DFT results

DFT-r2SCAN gives amorphous Nb16La14Te70 oxide (remark: a learned potential made the glass) a static dielectric constant of 20.744.
DFT-r2SCAN gives a-S₈₄Ge₁₆ (remark: a learned potential made the glass) a static dielectric constant of 5.140.
DFT-r2SCAN predicts that amorphous Ta58Pb31Ge11 oxide (remark: a learned potential made the glass) has a static dielectric constant of 16.820.
DFT-r2SCAN gives a-Ta₂O₅-Lu₂O₃ (31 mol% Lu₂O₃, balance Ta₂O₅) (remark: a learned potential made the glass) a static dielectric constant of 15.618.
DFT-r2SCAN gives a-Al₀.₉₄Zr₀.₀₆O₁.₂₇N₀.₁₇ (remark: a learned potential made the glass) a static dielectric constant of 9.388.
DFT-r2SCAN predicts that a-Si₀.₇₉Mg₀.₂₁O₀.₇₇N₀.₆₈ (remark: a learned potential made the glass) has a static dielectric constant of 7.379.
DFT-r2SCAN gives a-Al₂O₃-SiO₂-B₂O₃ (33.3 mol% SiO₂ and 15 mol% B₂O₃, balance Al₂O₃) (remark: a learned potential made the glass) a static dielectric constant of 5.774.
DFT-r2SCAN gives amorphous Ga89Al11 oxide (remark: a learned potential made the glass) a static dielectric constant of 11.713.
DFT-r2SCAN predicts that a-Al₂O₃-B₂O₃-TiO₂-CaO (15.8 mol% TiO₂, 10.5 mol% B₂O₃ and 8.8 mol% CaO, balance Al₂O₃) (remark: a learned potential made the glass) has a static dielectric constant of 9.040.
DFT-r2SCAN gives a-HfO₂-Al₂O₃ (31.6 mol% Al₂O₃, balance HfO₂) (remark: a learned potential made the glass) a static dielectric constant of 14.849.
DFT-r2SCAN predicts that a-ZrO₂-SiO₂ (30 mol% SiO₂, balance ZrO₂) (remark: a learned potential made the glass) has a static dielectric constant of 15.787.
DFT-r2SCAN gives amorphous GeO₂/B₂O₃-doped SiO₂ (7.2 mol% GeO₂ and 2.6 mol% B₂O₃) (remark: a learned potential made the glass) a static dielectric constant of 4.059.
DFT-r2SCAN gives a-La₂O₃-HfO₂-SiO₂-Al₂O₃ (30.6 mol% La₂O₃, 27.2 mol% SiO₂ and 5.4 mol% Al₂O₃, balance HfO₂) (remark: a learned potential made the glass) a static dielectric constant of 16.685.
DFT-r2SCAN predicts that a-Si₀.₈₁B₀.₁₉O₀.₆₇N₀.₈₂ (remark: a learned potential made the glass) has a static dielectric constant of 6.187.
DFT-r2SCAN predicts that amorphous Hf87Sc8Si5 oxide (remark: a learned potential made the glass) has a static dielectric constant of 19.408.
DFT-r2SCAN predicts that a-Si₀.₆₂Ca₀.₂₆B₀.₁₂O₀.₅₅N₀.₇₆ (remark: a learned potential made the glass) has a static dielectric constant of 9.354.